{"compound": "IrCuSrO6", "space_group": "C2", "method": "r2SCAN shifted to the HSE06 gap", "n_∞": 2.72, "ion-clamped dielectric constant": 7.40, "real part of the complex refractive index at 589 nm": 3.12, "optical birefringence (λ → ∞)": 0.495, "birefringence Δn at 589 nm": 0.709, "direct optical absorption onset E_onset at 1 μm⁻¹ [eV]": 1.72}
{"compound": "PuIn2TlI6", "space_group": "R3", "method": "r2SCAN+rVV10 shifted to the HSE06 gap", "n_∞": 2.16, "ion-clamped dielectric constant": 4.67, "real part of the complex refractive index at 589 nm": 2.35, "optical birefringence (λ → ∞)": 0.064, "birefringence Δn at 589 nm": 0.154, "direct optical absorption onset E_onset at 1 μm⁻¹ [eV]": 2.16}
{"compound": "TaNpK2O6", "space_group": "Fm-3m", "method": "r2SCAN shifted to the HSE06 gap", "n_∞": 2.07, "ion-clamped dielectric constant": 4.30, "real part of the complex refractive index at 589 nm": 2.14, "direct optical absorption onset E_onset at 1 μm⁻¹ [eV]": 3.15, "calculated absorption threshold measured from the band-gap energy [eV]": 0.49, "direct optical absorption onset E_onset at 10 μm⁻¹ [eV]": 3.34}
{"compound": "IrK2Cl4F2", "space_group": "I4/mmm", "method": "r2SCAN shifted to the HSE06 gap", "n_∞": 1.76, "ion-clamped dielectric constant": 3.11, "real part of the complex refractive index at 589 nm": 1.83, "optical birefringence (λ → ∞)": 0.165, "birefringence Δn at 589 nm": 0.224, "direct optical absorption onset E_onset at 1 μm⁻¹ [eV]": 2.81}
{"compound": "Ge2SiAs3", "space_group": "C2/m", "method": "r2SCAN+rVV10 shifted to the HSE06 gap", "n_∞": 3.42, "ion-clamped dielectric constant": 11.7, "real part of the complex refractive index at 589 nm": 4.03, "optical birefringence (λ → ∞)": 0.124, "birefringence Δn at 589 nm": 0.358, "direct optical absorption onset E_onset at 1 μm⁻¹ [eV]": 1.57}
{"compound": "AgLaBaO3", "space_group": "P21/m", "method": "r2SCAN shifted to the HSE06 gap", "n_∞": 2.01, "ion-clamped dielectric constant": 4.03, "real part of the complex refractive index at 589 nm": 2.07, "optical birefringence (λ → ∞)": 0.047, "birefringence Δn at 589 nm": 0.062, "Abbe value": 20}
{"compound": "YbRbBr3", "space_group": "Pnma", "method": "r2SCAN+rVV10 shifted to the HSE06 gap", "n_∞": 1.73, "ion-clamped dielectric constant": 3.00, "real part of the complex refractive index at 589 nm": 1.77, "optical birefringence (λ → ∞)": 0.007, "birefringence Δn at 589 nm": 0.008, "Abbe value": 24}
{"compound": "NiHgO2", "space_group": "R-3m", "method": "r2SCAN+U shifted to the HSE06 gap", "n_∞": 2.51, "ion-clamped dielectric constant": 6.28, "real part of the complex refractive index at 589 nm": 2.69, "optical birefringence (λ → ∞)": 0.417, "birefringence Δn at 589 nm": 0.506, "direct optical absorption onset E_onset at 1 μm⁻¹ [eV]": 2.74}
{"compound": "CuGeTeO6", "space_group": "C2/c", "method": "r2SCAN shifted to the HSE06 gap", "n_∞": 1.95, "ion-clamped dielectric constant": 3.82, "real part of the complex refractive index at 589 nm": 2.00, "optical birefringence (λ → ∞)": 0.027, "birefringence Δn at 589 nm": 0.018, "Abbe value": 25}
{"compound": "NaMn3(HPO4)2(PO4)", "space_group": "C2/c", "method": "r2SCAN+U shifted to the HSE06 gap", "n_∞": 1.66, "ion-clamped dielectric constant": 2.74, "real part of the complex refractive index at 589 nm": 1.67, "optical birefringence (λ → ∞)": 0.038, "birefringence Δn at 589 nm": 0.039, "Abbe value": 67}
{"compound": "C20H18CdN8O10", "space_group": "P-1", "method": "r2SCAN+rVV10 shifted to the HSE06 gap", "n_∞": 1.81, "ion-clamped dielectric constant": 3.27, "real part of the complex refractive index at 589 nm": 1.96, "optical birefringence (λ → ∞)": 0.569, "birefringence Δn at 589 nm": 0.867, "direct optical absorption onset E_onset at 1 μm⁻¹ [eV]": 2.53}
{"compound": "LiEuS2O8", "space_group": "P-4n2", "method": "r2SCAN shifted to the HSE06 gap", "n_∞": 1.63, "ion-clamped dielectric constant": 2.66, "real part of the complex refractive index at 589 nm": 1.70, "optical birefringence (λ → ∞)": 0.082, "birefringence Δn at 589 nm": 0.118, "Abbe value": 7.5}
{"compound": "Al2InCsBr8", "space_group": "R-3", "method": "r2SCAN+rVV10 shifted to the HSE06 gap", "n_∞": 1.83, "ion-clamped dielectric constant": 3.34, "real part of the complex refractive index at 589 nm": 1.87, "optical birefringence (λ → ∞)": 0.006, "birefringence Δn at 589 nm": 0.007, "Abbe value": 24}
{"compound": "Co2CaO4", "space_group": "Cmcm", "method": "r2SCAN+U shifted to the HSE06 gap", "n_∞": 2.41, "ion-clamped dielectric constant": 5.80, "real part of the complex refractive index at 589 nm": 2.62, "optical birefringence (λ → ∞)": 0.278, "birefringence Δn at 589 nm": 0.392, "Abbe value": 6.8}
{"compound": "TiK2I2Br4", "space_group": "C2/m", "method": "r2SCAN+rVV10 shifted to the HSE06 gap", "n_∞": 2.16, "ion-clamped dielectric constant": 4.65, "real part of the complex refractive index at 589 nm": 2.56, "optical birefringence (λ → ∞)": 0.123, "birefringence Δn at 589 nm": 0.316, "direct optical absorption onset E_onset at 1 μm⁻¹ [eV]": 2.31}
{"compound": "TaBiCa2O6", "space_group": "R-3", "method": "r2SCAN shifted to the HSE06 gap + spin-orbit coupling", "n_∞": 2.22, "ion-clamped dielectric constant": 4.92, "real part of the complex refractive index at 589 nm": 2.33, "optical birefringence (λ → ∞)": 0.044, "birefringence Δn at 589 nm": 0.034, "Abbe value": 13}
{"compound": "C8H18Si2", "space_group": "P21/c", "method": "r2SCAN+rVV10 shifted to the HSE06 gap", "n_∞": 1.59, "ion-clamped dielectric constant": 2.54, "real part of the complex refractive index at 589 nm": 1.61, "optical birefringence (λ → ∞)": 0.104, "birefringence Δn at 589 nm": 0.118, "Abbe value": 41}
{"compound": "K4NaNp3O12", "space_group": "Im-3m", "method": "r2SCAN shifted to the HSE06 gap", "n_∞": 1.94, "ion-clamped dielectric constant": 3.77, "real part of the complex refractive index at 589 nm": 1.99, "Abbe value": 25, "direct optical absorption onset E_onset at 1 μm⁻¹ [eV]": 4.23, "calculated absorption threshold measured from the band-gap energy [eV]": 1.28}
{"compound": "LiIrS2O8", "space_group": "C2/m", "method": "r2SCAN shifted to the HSE06 gap", "n_∞": 1.80, "ion-clamped dielectric constant": 3.25, "real part of the complex refractive index at 589 nm": 1.83, "optical birefringence (λ → ∞)": 0.030, "birefringence Δn at 589 nm": 0.034, "Abbe value": 45}
{"compound": "C6H4CuN6O4", "space_group": "C2/m", "method": "r2SCAN+rVV10 shifted to the HSE06 gap", "n_∞": 1.75, "ion-clamped dielectric constant": 3.07, "real part of the complex refractive index at 589 nm": 1.80, "optical birefringence (λ → ∞)": 0.234, "birefringence Δn at 589 nm": 0.250, "Abbe value": 21}
{"compound": "K4PoSe", "space_group": "P4/mmm", "method": "r2SCAN shifted to the HSE06 gap + spin-orbit coupling", "n_∞": 1.93, "ion-clamped dielectric constant": 3.72, "real part of the complex refractive index at 589 nm": 2.14, "optical birefringence (λ → ∞)": 0.017, "birefringence Δn at 589 nm": 0.076, "direct optical absorption onset E_onset at 1 μm⁻¹ [eV]": 2.10}
{"compound": "TlYHgS3", "space_group": "Cmcm", "method": "r2SCAN+rVV10 shifted to the HSE06 gap", "n_∞": 2.64, "ion-clamped dielectric constant": 6.99, "real part of the complex refractive index at 589 nm": 2.90, "optical birefringence (λ → ∞)": 0.272, "birefringence Δn at 589 nm": 0.309, "direct optical absorption onset E_onset at 1 μm⁻¹ [eV]": 2.61}
{"compound": "BiTl3O3", "space_group": "P21/m", "method": "r2SCAN+rVV10 shifted to the HSE06 gap", "n_∞": 2.81, "ion-clamped dielectric constant": 7.87, "real part of the complex refractive index at 589 nm": 3.35, "optical birefringence (λ → ∞)": 0.177, "birefringence Δn at 589 nm": 0.213, "direct optical absorption onset E_onset at 1 μm⁻¹ [eV]": 1.71}
{"compound": "CsCu2AuS2", "space_group": "C2/m", "method": "r2SCAN+rVV10 shifted to the HSE06 gap", "n_∞": 2.30, "ion-clamped dielectric constant": 5.28, "real part of the complex refractive index at 589 nm": 2.51, "optical birefringence (λ → ∞)": 0.377, "birefringence Δn at 589 nm": 0.572, "direct optical absorption onset E_onset at 1 μm⁻¹ [eV]": 2.86}